Computed values

zinc blende AlN with Cr on 16.7% of the cation sites (stress-free, one quasi-random Al40Cr8N48 cell) was studied in r2SCAN+rVV10 (remark: not checked against measurements), where its a equals 4.387 angstrom.
Within r2SCAN ΔSCF on r2SCAN+rVV10 geometries, a Cl atom (bonded to Si; Cl-Si 2.09 Å; one of 2 alike) of intact adsorbed SiCl4 on bare a-InGaZnO4 surface (θ = 0.86 nm⁻²) (remark: not checked against measurements; one small patch, and a learned potential made the glass; at best metastable, as a reacted form is lower) is found to have a Cl 2p3/2 BE shift (reference: Cl attached to Si in SiCl4 vapor) of -1.55 eV, an initial-state term of ΔE_B(Cl 2p3/2) relative to Cl attached to Si in SiCl4 gas of -0.15 eV and a final-state contribution to the Cl 2p3/2 core-level shift relative to Cl bonded to Si in gas-phase SiCl4 of -1.40 eV.